Computed values

Within r2SCAN, the (11̄1) triclinic Pt₂Cu₁₃ surface [P1̄, No. 2] is found to have a surface energy of 1.71 J/m2.
Within r2SCAN, the (012̄) triclinic Hf₁₄ZrOsO₃₂ surface [P1, No. 1] (remark: may be polar) is found to have a surface energy of 1.60 J/m2.
Within r2SCAN, the (11-26) surface of PrMg2Ni7Al2 [R-3m] (no spin) is found to have a surface energy of 1.54 J/m2.
the (001) orthorhombic ZrMnAs surface [Pnma, No. 62] was studied in r2SCAN+rVV10, where its surface energy equals 1.95 J/m2.
the (0001) hexagonal YAg₂Zn₃ surface [P6/mmm, No. 191] was studied in r2SCAN, where its surface energy equals 1.27 J/m2.
the (105) tetragonal Li₃Ce₄O₄S₄ surface [I4̄2m, No. 121] was studied in r2SCAN (remark: may be polar), where its surface energy equals 0.84 J/m2.
the (202̄1) hexagonal Sc₂MgO surface [P6₃/mmc, No. 194] was studied in r2SCAN, where its surface energy equals 1.15 J/m2.
the (011) orthorhombic Ca₆Pd₅ surface [Immm, No. 71] was studied in r2SCAN, where its surface energy equals 0.78 J/m2.
Within r2SCAN+rVV10, the (20-1) surface of La3Pd4Al7 [C2/m] is found to have a surface energy of 1.39 J/m2.
Within r2SCAN, the (241) orthorhombic Nb₁₅SiB₁₆ surface [Cmm2, No. 35] is found to have a surface energy of 2.90 J/m2.
the (101) tetragonal Nb₉VO₂₅ surface [I4̄, No. 82] was studied in r2SCAN, where its surface energy equals 0.88 J/m2.
Within r2SCAN, the (101) orthorhombic MgSbF₅ surface [Pnma, No. 62] is found to have a surface energy of 0.31 J/m2.
Within r2SCAN+U, the (110) surface of MgNi15Si8O32 [C2/m] is found to have a surface energy of 1.84 J/m2.
Within r2SCAN, the (022̄1) rhombohedral Hf₇N surface [R3̄, No. 148] is found to have a surface energy of 2.02 J/m2.
the (201̄) monoclinic Sc₂CoSi₂ surface [C2/m, No. 12] (without spin polarization) was studied in PBEsol, where its surface energy equals 1.43 J/m2.
Within r2SCAN+rVV10, the (101̄6) hexagonal YPt₂Sn surface [P6₃/mmc, No. 194] is found to have a surface energy of 1.64 J/m2.